First-principles data

[ωB97M-V//ωB97X-D3(BJ)] gas-phase dissociation Nb(NtBu)(NEt2)2⁻ → Nb(NtBu)(NEt2)⁻ + NEt2 (remark: not checked against measurements; a ground state's spin is unsure; spin-contaminated): dissociation energy at 0 K = 3.64 eV
[HSE06 on r2SCAN geometries] a-InGaZnO₄ (low density, 5.53 g/cc), Ga atom (bonded to 4 O; 3.97 Å from the defect) at an O vacancy (charge 0; the missing O was bonded to 1 In, 1 Ga and 1 Zn; nearest metals Zn at 2.2 Å, In at 2.2 Å, Ga at 2.6 Å, Zn at 3.2 Å and Zn at 3.3 Å) (remark: such values missed their lab check; a learned potential made the glass; it may ionize in a larger cell): quadrupole coupling C_Q of ⁷¹Ga = 18.2 MHz
[r2SCAN+rVV10] H-free amorphous silicon oxycarbide with 9 at.% C (Si₄₂C₁₀O₆₄ model), one He atom, saddle point at the diffusion bottleneck in one simulation cell, ring of 6 Si + 1 C + 5 O, center 1.78 Å from the nearest unperturbed host atom, closest contact d(He–O) = 2.16 Å (remark: the glass is a bond-switching model): harmonic wavenumber of the guest with the glass held still (highest mode) = 590 cm-1, harmonic wavenumber of the guest with the glass held still (2nd highest mode) = 450 cm-1
[r2SCAN+rVV10] monoclinic HfO₂ (P21/c) alloyed with La and Nb at 12.5% and 12.5% of the metal sites, respectively, 0 GPa, Hf₂₄La₄Nb₄O₆₄ quasirandom supercell, single configuration (remark: not checked against measurements): mean optical permittivity = 4.77
[rev-vdW-DF2] the reaction Rh(hfac)(CO)2* → Rh(hfac)(CO)* + CO* on Rh(211), hfac: hexafluoroacetylacetonate (remark: this method missed its lab check): activation barrier from the adsorbed reactant = 0.12 eV, energy of the transition state relative to the gas-phase reactant = -3.77 eV
[LC-ωPBE-D3(BJ)/SMD//B3LYP-D4] the aqueous cleavage of the Si-N bond of Si(NH2)2F-NHSiH3 (a cluster model of silicon nitride) by OH⁻, 4 further explicit waters, etchant at 1 mol/L, associative path (remark: this method missed its lab check; ωB97M-V's Si-N barriers are far below those from measured etch rates): Gibbs energy barrier at 25 °C (largest rise from the reactants or any minimum reached first) = 57.4 kJ/mol, log10 of the Eyring rate per bond in s⁻¹ (25 °C, 1 mol/L of etchant) = 2.7
[HSE06-D3(BJ)//r2SCAN+rVV10] a-Al₂O₃ with an OH site density of 7.2 sites/nm², reaction O-H* + MoOCl4 → O-MoOCl3* + HCl at a full inhibitor layer of bis(dimethylamino)dimethylsilane (bound by SiMe2(NMe2)2 + H* → SiC4H12N* + C2H7N; 1.8 per nm²), less one molecule per cell,, 1.11 nm² surface unit cell (remark: not checked against measurements; one patch of a glass that a learned potential made; other bonds change too; the slab has a lower form): reaction energy (from the separated reactants to the adsorbed products) = -1.93 eV, reaction energy (from the separated reactants to the separated products) = -1.57 eV
[PBEsol ΔSCF on HSE06 geometries] amorphous InGaZnO₄ capped with amorphous HfO₂, Ga atom (bonded to 4 O at 1.82 to 1.88 Å; 2.7 Å from the defect's centre; 5.8 Å into the amorphous InGaZnO4 from the interface) at an O vacancy (charge +2; 6.5 Å into the amorphous InGaZnO4 from the interface) in a stack (remark: atoms' shifts narrowly missed their lab check; one small model of the interface): core-level Ga 2p binding-energy shift (relative to the same atom without the defect) = 0.39 eV, initial-state part of the Ga 2p shift (relative to the same atom without the defect) = 0.43 eV, final-state (screening) part of the Ga 2p shift (relative to the same atom without the defect) = -0.04 eV
[r2SCAN+rVV10//rev-vdW-DF2] the reaction Mo(CH2CHCH2)Cp(CO)2* → Mo(CH2CHCH2)(CO)2* + (Cp)* on Mo(110) (remark: the same calculation in rev-vdW-DF2 missed its lab check; it probably has a faster way to split; DFT didn't follow the whole path): activation barrier from the adsorbed reactant = 1.61 eV, energy of the transition state relative to the gas-phase reactant = -4.14 eV
[ωB97M-V//ωB97X-D3(BJ)] SiHFI⁻ formation by gas-phase elimination of atomic Cl from SiHFClI⁻ (remark: not checked against measurements): dissociation energy at 0 K = 3.09 eV
[r2SCAN ΔSCF on r2SCAN+rVV10 geometries] SiO₂ (amorphous, 4.1 surface OH per nm²), C atom (in C6H16HfN2; bonded to 3 H and N; one of 2 alike) of the adsorbed product of the step O-H* + O-Hf(NEtMe)3* → (O)2Hf(NEtMe)2* + HNEtMe (earlier: Hf(NEtMe)4 binds at O-H and loses NEtMe as HNEtMe), adsorption density 0.69 nm⁻² (remark: not checked against measurements; one small patch, and a learned potential made the glass; the surface is metastable, as it has a lower form; the product may have lower forms): core-level C 1s binding-energy shift (relative to C bonded to 3 H and N in gaseous Hf(NEtMe)4) = 0.22 eV, initial-state part of the C 1s shift (relative to C bonded to 3 H and N in gaseous Hf(NEtMe)4) = 0.73 eV, final-state (screening) part of the C 1s shift (relative to C bonded to 3 H and N in gaseous Hf(NEtMe)4) = -0.51 eV
[r2SCAN+rVV10] amorphous SiOCN with 11 at.% H (Si₄₀O₄₀N₁₈C₁₀H₁₄ model), reaction Si-N + HCl → Si-Cl + H-N of one molecule with one Si-N bond, one representative reaction site, 1.74 Å bond, target Si linked to 3 O and 1 N, leaving-group N linked to 1 H and 2 Si at 107° and 139° to that bond (remark: this method missed its lab check on reaction energies; the glass is a bond-switching model; the attacked bond doesn't fully break): free energy of reaction (each gas at 1 bar, 25 °C) = 1.37 eV, free energy of reaction (each gas at 1 bar, 400 °C) = 1.96 eV, free energy of reaction (each gas at 1 bar, 900 °C) = 2.73 eV
[DD-PBE0 on HSE06 geometries] diamond-cubic Ge in Fd-3m, vacancy of Ge next to interstitial F, at the measured lattice, charge -2, spin 1/2, about C1 symmetry, nucleus: Ge with 3 Ge at 2.46 to 2.52 Å and 1 F at 2.60 Å, with the most spin (remark: probably depends on the cell's size; sensitive to the k-mesh; the isotropic part lacks core polarization): isotropic ⁷³Ge hyperfine coupling a = -183 MHz, axial ⁷³Ge hyperfine coupling b (A∥ = a + 2b) = -7.41 MHz
[HSE06 on r2SCAN geometries] P63mc phase of ZnO incorporating 1.2×10²¹ Zr atoms per cm³ in place of 2.78% of its Zn atoms, neutral dopants on a regular lattice, r2SCAN cell of the dopant-free crystal, SOC off (remark: this method missed its lab check): calculated change in the band gap on doping (between the host-like band edges) = -0.230 eV
[PBE0-D3(BJ)//ωB97X-D3(BJ)] the gas-phase ion-pair formation e⁻ + tBuCl → tBu⁺ + Cl⁻ + e⁻, parent molecule: tert-butyl chloride (remark: not checked against measurements): thermochemical threshold energy at 0 K = 6.69 eV
[DFT (r2SCAN)] AgTe₃ in Im-3m, no. 229, r2SCAN-relaxed structure (remark: without dispersion, so weakly bound layers or chains may lie too far apart; the lattice has imaginary phonons at 295 K in one or more functionals): product ρλ of resistivity and mean free path (constant mean free path) = 12.1 ×10⁻¹⁶ Ω m²
[r2SCAN+rVV10] W(110) (clean surface), inhibitor layer of hexanethiol (bound by HexSH → C6H13S* + ½ H2), 1.48 nm² surface unit cell (remark: this method missed its lab check on layers' densities and losses): reaction energy per added molecule (from 0 to 0.7 per nm²) = -3.06 eV, reaction energy per added molecule (from 0.7 to 1.3 per nm²) = -3.18 eV, reaction energy per added molecule (from 1.3 to 2 per nm²) = -3.04 eV, reaction energy per added molecule (from 2 to 2.7 per nm²) = -2.98 eV, reaction energy per added molecule (from 2.7 to 3.4 per nm²) = -2.49 eV, reaction energy per added molecule (from 3.4 to 4 per nm²) = -3.14 eV
[transition-state theory on r2SCAN+rVV10] organosilicate glass (SiCOH) with CH2 as a quarter of its bridges (modelled as Si32C16O48H32), reaction Si-O + H2 → Si-H + H-O of one molecule with one Si-O bond, at one 1.62 Å bond picked for a low product, with the attacked Si bonded to 4 O, and the leaving O to 2 Si at an angle of 162° to the bond (remark: not checked against measurements; the glass is a bond-switching model; may be several orders of magnitude too high; no tunnelling or back reaction): log10 of the rate constant in s⁻¹ (once the molecule is beside the bond, 25 °C) = -31.0, log10 of the rate per bond in s⁻¹ (in equilibrium with the gas at 1 bar, 25 °C) = -34.3
[HSE06+rVV10 on r2SCAN+rVV10 geometries] one Rh atom on free-standing pristine monolayer 1H-MoS2, at 6% biaxial tension (remark: not checked against measurements; a trap on the path costs more to leave): barrier to pass through the sheet from where it lands = 0.50 eV
[r2SCAN-D4//ωB97X-D3(BJ)] gas-phase reaction Si(CH3)2(N(CH3)2)2 + SiH3NHSiH3 → Si(CH3)2(N(CH3)2)(N(SiH3)2) + HN(CH3)2, second reactant: a molecular model of an imide bridge; surface modeled: silicon nitride (remark: not checked against measurements): activation enthalpy at 298 K (from separated reactants, singlet path) = 101.5 kJ/mol
[r2SCAN+rVV10] polar orthorhombic (Pca21) ZrO2 with Ce on 3.12% of the cation sites, stress-free, one quasi-random Zr31CeO64 cell (remark: not checked against measurements): mean optical permittivity = 5.13
[r2SCAN molecular dynamics] bare m-HfO₂(-111) surface, one impact of a neutral 15 eV Ar atom, incident along the normal, aimed at a point 0.1 Å from the highest Hf atom, on a line that passes 1.69 Å from O at the top and 0.10 Å from Hf 0.9 Å below the top, slab at 0 K, depths below the host's highest atom, negative above it (remark: one trajectory, not a mean): kinetic energy of the slab (at 51.3 fs) = 6.34 eV, kinetic energy of the slab (at 62.6 fs) = 4.82 eV, kinetic energy of the slab (at 73.5 fs) = 4.28 eV, kinetic energy of the slab (at 115.1 fs) = 2.29 eV
[rev-vdW-DF2//r2SCAN+rVV10] SiH4 adsorbed on bare 4H-SiC(11-20), coverage 0.93 per nm², intact (remark: the same calculation in r2SCAN+rVV10 missed its lab check; at best metastable, as a reacted form is lower in r2SCAN+rVV10): adsorption energy (negative if bound) = -0.57 eV
[RPBE//r2SCAN+rVV10] Ti(0001) with 0.8 Br per nm² on its terrace, etch step *TiBr2 + *Br → TiBr3(g) (the Ti is an adatom, and takes Br from the terrace), 1.19 nm² cell (remark: not checked against measurements; its electronic state is in doubt; r2SCAN+rVV10's magnetism here may be an artefact): reaction energy (to the adsorbed product in its lowest form found) = 0.30 eV